Calculated properties

Compound & Space group & Functional & E_inv (r2SCAN, negative for inverted bands) [eV] \\
\hline
Bi8Te3 & #166 & r²SCAN with spin-orbit coupling & -0.80 \\
Sb3TeS2 & #164 & r²SCAN with spin-orbit coupling & -0.40 \\
zinc-blende GaSb & F-43m & r²SCAN with spin-orbit coupling & 0.30 \\
ordered GaSb0.875As0.125 & #216 & r²SCAN with spin-orbit coupling & -0.20 \\
Sc2GeTe & #166 & r²SCAN with spin-orbit coupling & 0.22 \\
In8BiAs7 & #216 & r²SCAN with spin-orbit coupling & -0.58 \\
In2GeTe & I-42d & r²SCAN with spin-orbit coupling & 0.17 \\
ZrAsTe & #71 & r²SCAN with spin-orbit coupling & -1.83 \\